Computed values

Within optB88-vdW//rev-vdW-DF2, a NH3 adlayer on Al-terminated D0₂₃ ZrAl3(110) (1.47 nm² cell) (remark: not checked against measurements) is found to have a mean adsorption energy per adsorbate at 0.7 per nm² (negative values mean binding) of -0.92 eV, a mean adsorption energy per adsorbate at 2.7 per nm² (negative values mean binding) of -0.78 eV, a mean adsorption energy per adsorbate at 4.1 per nm² (negative values mean binding) of -0.70 eV, a mean adsorption energy per adsorbate at 5.4 per nm² (negative values mean binding) of -0.58 eV and a mean adsorption energy per adsorbate at 6.1 per nm² (negative values mean binding) of -0.54 eV.
Within r2SCAN+rVV10, the reaction Si-Si + NH3 → Si-NH2 + H-Si of one molecule with one Si-Si bond in a-SiOₓ (x = 1.75, Si40O70 model) (at one 2.3 Å bond picked for a low product, with the attacked Si bonded to 3 O and 1 Si, and the leaving Si to 3 O and 1 Si at angles of 110°, 110° and 111° to the bond) (remark: not checked against measurements; the glass is a bond-switching model) is found to have a pre-reactive complex energy relative to the separated reactants (free molecule and empty glass) of -0.11 eV.
Within DFT-r2SCAN, Zn-site-doped ZnO (P63mc, [V]/([V]+[Zn]) = 6.25%, N_V = 2.6×10²¹ cm⁻³) (periodic array of neutral dopants, at the undoped r2SCAN lattice, no spin-orbit coupling) (remark: not checked against measurements) is found to have a dopant-induced VB edge shift (host-core reference) of -0.032 eV, a Bloch spectral weight of the VB edge of 73 %, a percentage contribution of vanadium to the valence band maximum (VBM) of 0.2 %, a spin splitting at the top of the valence band (E_minority − E_majority) of 0.004 eV, an EC(doped) − EC(undoped) with the host cores aligned of -0.001 eV and a spectral weight retained by the conduction band edge of 98 %.
Zr-doped layered hexagonal AlN with charge-compensating cation vacancies (Zr on 6.25%, vacancies on 2.08% of cation sites), layers held flat (clamped to the wurtzite phase's (0001) plane at 0% biaxial strain, one quasi-random Al44Zr3N48 cell) was studied in HSE06 on r2SCAN+rVV10 geometries (remark: not checked against measurements), where its anion-aligned VBM shift from the wurtzite film equals 0.26 eV and its energy of the lowest unoccupied state measured from the wurtzite film's, with the anions as the common reference equals 0.14 eV.
Within r2SCAN molecular dynamics, a recoiling Al atom in AlAs [F-43m] (bonded to 4 As, 144-atom cell at 0 K, kicked about 3° off [100], 53° from pointing at a bonded neighbour, on a line that passes 1.8 Å from the As atom 4.3 Å ahead, one trajectory after a recoil of 24.8 eV) is found to have an E_kin of the PKA at 405.93 fs of 0.09 eV, an E_kin of the PKA at 610.46 fs of 0.44 eV and an E_kin of the PKA at 912.38 fs of 0.11 eV.
Boron at an interstitial site in Ru2Al3 [I4/mmm, no. 139] (most stable site, B next to 2 Al and 4 Ru) was studied in DFT-r2SCAN, where its Bader charge on B equals -0.99 e and its V_Bader(B) equals 9.6 Å^3.
Within ωB97X-D3(BJ), gaseous Mg(EtCp)F⁺ (doublet, cation of: (ethylcyclopentadienyl)fluoromagnesium) is found to have a Hirshfeld charge on Mg of 0.69 e, a Hirshfeld charge of the ethylcyclopentadienyl group of 0.73 e, a Hirshfeld charge on F of -0.42 e, an unpaired spin population on magnesium from Hirshfeld analysis of 0.04, a Hirshfeld spin population on the EtCp ligand of 0.96 and an unpaired spin population on fluorine from Hirshfeld analysis of 0.00.
Within DD-PBE0 on HSE06 geometries, Si on Hf's site next to a vacancy of O in HfO2 [Pca21] (charge -3, spin 1/2, on the O site with 3 Hf at a mean 2.10 Å, about C1 symmetry, nucleus: O with 4 Hf at 2.14 to 2.23 Å, 3.47 Å from the atom with the most spin) (remark: the electron may be partly the host's own) is found to have an isotropic hyperfine interaction with the oxygen-17 nucleus of -13.9 MHz, an anisotropic ¹⁷O hyperfine coupling constant b (A∥ = a + 2b) of -5.23 MHz, a ¹⁷O CQ of 1.25 MHz and a N↑ − N↓ in the atom's Voronoi cell of 0.062 electrons.
Within ωB97X-D3(BJ), CuI + BCl3 → CuCl + BCl2I (gas-phase ligand exchange) is found to have a length of the reacting Cu–I bond in the first reactant of 2.37 Å, a Mayer bond order of the first reactant's reacting copper–iodine bond of 1.04, a q_Hirshfeld(Cu) in the first reactant of 0.36 e, a R_B–Cl (reacting bond in reactant 2) of 1.74 Å, a Mayer bond index for the B-Cl bond that reacts in the second reactant of 1.33 and a q_Hirshfeld(B) in reactant 2 of 0.16 e.
Within DFT-r2SCAN, an O atom (bonded to 1 In, 1 Ga and 2 Zn; 2.81 Å from the defect) at an O vacancy with one H 3.1 Å away (charge -1; as H on metal; the missing O was bonded to 1 Ga and 2 Zn; the metals nearest to the vacant site are Zn at 1.6 Å, Ga at 1.6 Å, Zn at 2.2 Å, Zn at 2.6 Å and In at 3.3 Å) in amorphous mixed oxide of indium, gallium and zinc in the atomic proportions 2:1:1 (remark: not checked against measurements; a learned potential made the glass; the structure isn't a minimum in HSE06; it may ionize in a larger cell; metals trap two of the electrons, and in HSE06 such forms are almost never as stable as charge +1; without the cell's charged background, about 0.2 eV higher per unit of positive charge; with the core hole its sign may differ) is found to have an initial-state contribution to the O 1s binding energy shift from the average over O atoms in the defect-free film of -0.31 eV and an O 1s binding energy shift without final-state effects, relative to the same atom in the absence of the defect of -0.22 eV.
Within DFT-r2SCAN, a Ga atom (with a share of the trapped electrons; neighbours O at 1.85, 1.99 and 2.05 Å; nearest metal Zn at 2.36 Å; 2.46 Å from the defect) at interstitial H (charge -1; as a hydroxyl; nearest metals Ga at 2.5 Å, Ga at 2.6 Å, Zn at 2.6 Å, Zn at 2.9 Å and Zn at 3.4 Å) in non-crystalline Ga-Zn oxide of metal composition Ga:Zn = 1:1 (remark: not checked against measurements; a learned potential made the glass; metals trap two of the electrons; includes a lasting rearrangement of the glass; without the cell's charged background, about 0.2 eV higher per unit of positive charge; with the core hole its sign may differ) is found to have an initial-state contribution to the Ga 1s binding energy shift from the average over Ga atoms in the defect-free film of -0.26 eV and a Ga 1s binding energy shift without final-state effects, relative to the same atom in the absence of the defect of -0.08 eV.
Substitutional tantalum on the cadmium site in zinc-blende cadmium telluride (net spin 0 μB at charge +3 and 1 μB at charge +2) was studied in HISS, where its mass-weighted atomic displacement between the relaxed +3 and +2 charge states equals 3.92 amu^½ Å and its max. atomic displacement, +3/+2 equals 0.10 Å.